Calculated properties

[transition-state theory on rev-vdW-DF2//r²SCAN+rVV10] α-cristobalite SiO2(101) with 4.9 F per nm², etch step (*O)2SiF2 + CF3(g) → (*O)SiF2(CF3) + *O• (CF3• breaking the Si-O back bond, from the Si side; once the site has reacted with 1 HF), 1.63 nm² cell (remark: r2SCAN+rVV10 missed its lab check on barriers; a lower path may exist; semilocal DFT tends to lower or remove radicals' barriers): base-10 logarithm of the reaction rate in s⁻¹ per unoccupied site, starting from the gaseous reactant at 1 Torr and 25 °C = -35.0, base-10 logarithm of the reaction rate in s⁻¹ per unoccupied site, starting from the gaseous reactant at 1 Torr and 250 °C = -19.1, base-10 logarithm of the reaction rate in s⁻¹ per unoccupied site, starting from the gaseous reactant at 1 Torr and 600 °C = -10.5, log₁₀ of the surface reaction rate constant k (s⁻¹) from the adsorbed state at 25 °C = -26.7, log₁₀ of the surface reaction rate constant k (s⁻¹) from the adsorbed state at 250 °C = -10.2
[transition-state theory on HSE06-D3(BJ)//r²SCAN+rVV10 with a ωB97M-V cluster correction] Ge(111) with a single hydrogen atom chemisorbed on each first-layer germanium atom, etch step (*Ge)GeH3 + HCl(g) → *GeH + GeH3Cl(g) (HCl breaking the last Ge-Ge back bond), simulation cell of 1.25 nm² (remark: r2SCAN+rVV10 missed its lab check on barriers): base-10 logarithm of the reaction rate in s⁻¹ per unoccupied site, starting from the gaseous reactant at 1 Torr and 25 °C = -24.0, base-10 logarithm of the reaction rate in s⁻¹ per unoccupied site, starting from the gaseous reactant at 1 Torr and 250 °C = -12.7, base-10 logarithm of the reaction rate in s⁻¹ per unoccupied site, starting from the gaseous reactant at 1 Torr and 600 °C = -6.6, log₁₀ of the surface reaction rate constant k (s⁻¹) from the adsorbed state at 25 °C = -18.4, log₁₀ of the surface reaction rate constant k (s⁻¹) from the adsorbed state at 250 °C = -6.4